{"formula": "thermal ALD of TiSi2 on Si-terminated C49-TiSi2(021) (axes a < c < b) from Ti(N(CH3)2)2Cl2, then SiHCl3, then H2", "case": "doses: 10 Pa for 2 s then 100 Pa for 10 s then 100 Pa for 10 s, with 5 s purges", "xc": "a mean-field microkinetic model on r²SCAN+rVV10//rev-vdW-DF2 (worse than guessing on published processes)", "remark": "this model missed its lab check; growth from the precursor alone may be false; the model has no sink for the precursor's carbon, so any that stays limits growth; some by-products' volatility is assumed; no growth of TiSi2, with solid TiN favoured; that may be false, as this functional puts deposition too far uphill", "net Si growth per cycle (100 °C) [atoms/nm²]": 0.00, "net Ti growth per cycle (100 °C) [atoms/nm²]": 0.00, "net Si growth per cycle (200 °C) [atoms/nm²]": 0.00, "net Ti growth per cycle (200 °C) [atoms/nm²]": 0.00}